Computed values

Crystal & Case & Method & Remark & Result \\
\hline
MoSe2 & sheet, -3% biaxial strain in its plane & PET-OMAD-S (machine-learned potential) & - & lowest ω$_{opt}$(Γ) (< 0 if imaginary) 165.4 1/cm \\
perovskite thallium manganese fluoride & - & r2SCAN & not the ground state & Poisson's ratio ν$_H$ in the Hill approximation 0.333; v$_L$ (polycrystal) 4.121 km/s; transverse elastic wave velocity in the polycrystal 2.063 km/s; θ$_D$ from elastic constants 278.3 K \\